compound  method  remark  result
conversion of surface-bound cyclo[C(CHCH3)CHCHCHCH] to cyclo[C(CHCH2)CHCHCHCH] by O adatoms, with OH* as co-product, on Ru(0001)  harmonic transition-state theory on r2SCAN+rVV10//rev-vdW-DF2  the same calculation in rev-vdW-DF2 missed its lab check on barriers  common logarithm of the rate constant of the forward reaction in s⁻¹ per site, at 200 °C and unit coverages -2.6; common logarithm of the rate constant of the forward reaction in s⁻¹ per site, at 300 °C and unit coverages 0.0; common logarithm of the rate constant of the forward reaction in s⁻¹ per site, at 400 °C and unit coverages 1.9; common logarithm of the rate constant of the back reaction in s⁻¹ per site, at 300 °C and unit coverages 2.2
*NH2NH → *NHNH + *H over Mo(111)  harmonic transition-state theory on r2SCAN+rVV10//rev-vdW-DF2  the same calculation in rev-vdW-DF2 missed its lab check on barriers  log₁₀ of the forward rate constant kf (s⁻¹) at 200 °C 5.8; log₁₀ of the forward rate constant kf (s⁻¹) at 300 °C 7.1; log₁₀ of the forward rate constant kf (s⁻¹) at 400 °C 8.0; common logarithm of the rate constant of the back reaction in s⁻¹ per site, at 300 °C and unit coverages 3.5